Computed values

formula, case, theory, remark, "lg(r_net / s⁻¹) per site, competing pathways excluded, T = 250 °C", "lg(r_net / s⁻¹) per site, competing pathways excluded, T = 400 °C", "lg(r_net / s⁻¹) per site, competing pathways excluded, T = 550 °C"
methylated a-SiO2 (SiOCH model) with 2.8 Si-CH3 and 1.4 OH per nm², "reaction O-H* + MoCl5 → O-MoCl4* + HCl at a full inhibitor layer of bis(dimethylamino)dimethylsilane (bound by SiMe2(NMe2)2 + H* → SiC4H12N* + C2H7N; 0.7 per nm²), in-plane cell area 1.45 nm², pressure of the gas 10 Pa", transition-state theory on rev-vdW-DF2//r²SCAN+rVV10, "not checked against measurements; its electronic state is in doubt; one patch of a glass that a learned potential made; the adsorbed precursor is ionized, so this holds only at about one per cell; the slab may have a lower form; with estimated vibrations", -15.4, -12.2, -10.1